[ωB97M-V/SMD//B3LYP-D4] first transition state in the aqueous cleavage of the Hf-N bond of Hf(OH)3-NH2 (a cluster model of the oxidised surface of a nitride of Hf) by HCl, 3 further explicit waters, etchant at 1 mol/L, its parts already together, a path on which the metal first binds the new group; at this point: Hf-Cl forms: Wiberg bond index of the Hf–N bond to the leaving group = 0.40, IAO net charge q(Hf) of the central atom = 1.72 e, partial charge on the leaving nitrogen from intrinsic atomic orbital analysis = -0.78 e, Wiberg index for the partially formed Hf-Cl bond = 0.13
[ωB97M-V/SMD//B3LYP-D4] intermediate in the aqueous cleavage of the Hf-N bond of Hf(OH)3-NHHf(OH)3 (a cluster model of the oxidised surface of a nitride of Hf) by HCl, 3 further explicit waters, etchant at 1 mol/L, its parts already together, a path on which the metal first binds the new group; at this point: with the bond whole and a new group other than water on the metal: Wiberg bond index of the Hf–N bond to the leaving group = 0.49, IAO net charge q(Hf) of the central atom = 1.60 e, partial charge on the leaving nitrogen from intrinsic atomic orbital analysis = -0.98 e, WBI(Hf–Cl, new bond) = 0.63